First-principles data

orthorhombic MnCo3B2 (Fmm2), (110) surface plane, 5.4 Å thick film
functional: PBEsol
surface energy: 3.0 J/m²

orthorhombic Pt3AgCu8 (Pmmm)
functional: PBEsol
density of states within about 0.4 eV of the Fermi level: 0.462 states/eV per atom

Ta2NbWS8 (Pmm2)
functional: optB88-vdW
density of states within about 0.4 eV of the Fermi level: 0.548 states/eV per atom

PtPdSi (Pm), Ga substituting for Pt (site 1 of 3), 1 in 12
functional: PBEsol
substitution energy: 1.8 eV